DFT results

According to r²SCAN, rhodium(III) oxide (space group Pbca) has a shear elastic modulus of 117 GPa, an E-modulus of 305 GPa, a lateral contraction ratio ν of 0.30, a volumetric mass density of 8.13 g cm⁻³, a bulk modulus B of 257 GPa and a universal anisotropy index A^U of 0.26. Experimentally, Rh2O3 (Pbca) has a density of 8.19 g/cm³ (III, orthorhombic, X-ray density, metastable at room temperature, X-ray diffraction).

According to r²SCAN, cesium neodymium tetraphosphate (space group P2$_{1}$) has a shear elastic modulus of 28.6 GPa, an E-modulus of 72.3 GPa, a lateral contraction ratio ν of 0.26, a volumetric mass density of 3.42 g cm⁻³, a bulk modulus B of 50.3 GPa and a universal anisotropy index A^U of 0.24.